Simulation summary

| compound | case | functional | remark | relative enthalpy ΔH at 298 K (isolated reactants taken as zero) [kJ/mol] |
|---|---|---|---|---|
| gas-phase Rh(CH2CHCH2)3···AlH(CH3)2 adduct formed prior to ligand exchange to RhH(CH2CHCH2)2 and Al(CH2CHCH2)(CH3)2 | 2S+1 = 1 | PW6B95-D3(BJ)//ωB97X-D3(BJ) | not checked against measurements | -56.2 |
| reactant complex for gas-phase abstraction from AlCl3 by SiCl3 to give AlCl2 and SiCl4 | doublet spin state | ωB97M-V//ωB97X-D3(BJ) | not checked against measurements | -40.4 |
| product-side complex on the gas-phase ligand-exchange pathway from Ti(CH3)Cl3 + AlH3 to TiHCl3 + AlH2(CH3) | 2S+1 = 1 | PBE0-D3(BJ)//ωB97X-D3(BJ) | not checked against measurements | -101.3 |
| pre-reaction adduct MoOF4·HOSiH2OSiH2OH that goes on to form Mo(OSiH2OSiH2OH)(OH)F4 in the gas phase | singlet; path: proton relay through the neighboring OH; second reactant: a molecular model of a pair of neighbouring silanols; surface modeled: silica | PBE0-D3(BJ)//ωB97X-D3(BJ) | not checked against measurements | -71.9 |